Calculations on Sr2SiSe4 [Ama2] with r2SCAN meta-GGA yield a refractive indices for light polarised (along a) of 2.261, a refractive indices for light polarised (along b) of 2.223 and a refractive indices for light polarised (along c) of 2.286. Calculations on YGaS3 [Ama2] with r2SCAN and r2SCAN+rVV10 yield a refractive indices for light polarised (along a) of 2.338, a refractive indices for light polarised (along b) of 2.038 and a refractive indices for light polarised (along c) of 2.332. Calculations on Zn2GeSe4 [I-4] with r2SCAN meta-GGA yield a refractive indices for light polarised (across c) of 2.673 and a refractive indices for light polarised (along c) of 2.688. Calculations on Cd3Te2Se [Cc] with r2SCAN and r2SCAN+rVV10 yield a refractive indices for light polarised (along b) of 2.687, a refractive indices for light polarised (at θ = 48° from z and φ = 0° from x) of 2.690 and a refractive indices for light polarised (at θ = 42° from z and φ = 180° from x) of 2.695. With r2SCAN meta-GGA, we obtain for Ba3Sr9Al4O16F4 [P422] a refractive indices for light polarised (across c) of 1.816 and a refractive indices for light polarised (along c) of 1.797. Calculations on MgGa2Te4 [I-4] with r2SCAN meta-GGA yield a refractive indices for light polarised (across c) of 2.757 and a refractive indices for light polarised (along c) of 2.829. Calculations on LaP3O9 [C2221] with r2SCAN meta-GGA yield a refractive indices for light polarised (along a) of 1.651, a refractive indices for light polarised (along b) of 1.639 and a refractive indices for light polarised (along c) of 1.597. Experiment gives LaP3O9 (amorphous) a refractive index of 1.6 (at 546.1 nm) and a refractive index of 1.6 (at 546.06 nm, melt-quenched glass). With r2SCAN meta-GGA, we obtain for Cu4HfSe4 [I-42m] a refractive indices for light polarised (across c) of 2.858 and a refractive indices for light polarised (along c) of 2.870. Calculations on Ag(C8H6ON4S)(PF6) [Cm] with r2SCAN and r2SCAN+rVV10 yield a refractive indices for light polarised (at θ = 17° from z and φ = 0° from x) of 1.626, a refractive indices for light polarised (at θ = 73° from z and φ = 180° from x) of 1.776 and a refractive indices for light polarised (along b) of 1.861. Calculations on CdSb2 [Pna21] with r2SCAN meta-GGA yield a refractive indices for light polarised (along a) of 3.395, a refractive indices for light polarised (along b) of 3.486 and a refractive indices for light polarised (along c) of 3.532. With r2SCAN meta-GGA, we obtain for MgAl2Te2Se2 [C2] a refractive indices for light polarised (at θ = 38° from z and φ = 0° from x) of 2.376, a refractive indices for light polarised (at θ = 52° from z and φ = 180° from x) of 2.389 and a refractive indices for light polarised (along b) of 2.394. With r2SCAN meta-GGA, we obtain for InAl3Te4 [P63mc] a refractive indices for light polarised (across c) of 2.821 and a refractive indices for light polarised (along c) of 2.500.